{"compound": "AuSe4S2Br2", "space_group": "#2", "method": "r2SCAN, with a whole hole", "absorption cross-section at the first S K-edge peak with a full core hole [Mb]": 0.404, "full-core-hole first-peak position in S 1s XAS [eV]": 2471.13, "first inflection point of the S K-edge with a full core hole [eV]": 2470.6, "energy of the strongest S K-edge peak (full core hole) [eV]": 2471.1}
{"compound": "Nd2SBr2", "space_group": "R-3m", "method": "r2SCAN, with a whole hole", "absorption cross-section at the first S K-edge peak with a full core hole [Mb]": 0.145, "full-core-hole first-peak position in S 1s XAS [eV]": 2472.57, "first inflection point of the S K-edge with a full core hole [eV]": 2472.0, "energy of the strongest S K-edge peak (full core hole) [eV]": 2475.2}
{"compound": "Ba2CuS2Br2", "space_group": "#139", "method": "r2SCAN, with a whole hole", "absorption cross-section at the first S K-edge peak with a full core hole [Mb]": 0.037, "full-core-hole first-peak position in S 1s XAS [eV]": 2468.98, "first inflection point of the S K-edge with a full core hole [eV]": 2468.2, "energy of the strongest S K-edge peak (full core hole) [eV]": 2473.6}